Computed values

## hexagonal CGaNbTi (P6̄m2)
PET-OMat-S (machine-learned potential) results
shear modulus (Hill average): 99.67 GPa
Young's modulus (Hill average): 245.2 GPa
elastic constant C11: 274.8 GPa
elastic constant C12: 85.10 GPa
elastic constant C13: 94.82 GPa
elastic constant C33: 262.0 GPa